DFT results

Calculations on TmRu2Ge2 in I4/mmm with r2SCAN yield a mean Bader atomic volume of thulium of 15.7 Å3, a mean Bader atomic volume of ruthenium of 18.9 Å3 and a mean Bader atomic volume of germanium of 16.5 Å3.

Calculations on ZrPdCuAl in P63mc with r2SCAN yield a mean Bader atomic volume of zirconium of 14.2 Å3, a mean Bader atomic volume of palladium of 23.8 Å3, a mean Bader atomic volume of copper of 17.3 Å3 and a mean Bader atomic volume of aluminum of 9.7 Å3.